Calculated properties

Mg(Al) in corundum (Al₂O₃) (charge 0, spin 1/2, about C1 symmetry, nucleus: O with 3 Al at 1.87 to 2.05 Å and 1 Mg at 2.34 Å, with the most spin) was studied in HSE06, where its net p spin on the atom (in its PAW sphere) equals 0.576 electrons.

The As(Si)–B(Si) center in low quartz (SiO₂) (charge +1, spin 1/2, about C1 symmetry, nucleus: O with 2 Si at 1.61 to 1.63 Å, 4.72 Å from the atom with the most spin) was studied in HSE06 (remark: HSE06, which gave the structure, may spread the hole too far), where its net p spin on the atom (in its PAW sphere) equals 0.009 electrons.

Cu(Hf) in monoclinic HfO₂ (space group P2₁/c) (charge +1, spin 1, about C1 symmetry, nucleus: O with 2 Hf at 2.06 to 2.09 Å and 1 O at 2.30 Å, 2.71 Å from the atom with the most spin) was studied in HSE06 (remark: a lower, rearranged state exists; the ground state is unsure), where its net p spin on the atom (in its PAW sphere) equals 0.612 electrons.

Al on Si's site next to interstitial O in beta-Si3N4 (space group P63/m) (charge 0, spin 1/2, about C1 symmetry, nucleus: N with 1 O at 1.44 Å, 2 Si at 1.78 to 1.81 Å and 1 Al at 1.99 Å, 1.44 Å from the atom with the most spin) was studied in HSE06, where its net p spin on the atom (in its PAW sphere) equals 0.025 electrons.